* a-InGaZnO$_4$ (cooling rate 3 K/ps), O atom (bonded to 1 In and 2 Ga; 3.71 Å from the defect) at interstitial H (charge -1; as H on metal; nearest metals Zn at 1.8 Å, In at 1.9 Å, Zn at 2.5 Å, In at 3.4 Å and Zn at 3.5 Å): r2SCAN meta-GGA (remark: such values missed their lab check; a learned potential made the glass; usually not the lowest form at this charge; includes a lasting rearrangement of the glass) ¹⁷O quadrupolar coupling constant C_Q 4.10 MHz, quadrupolar asymmetry 0.47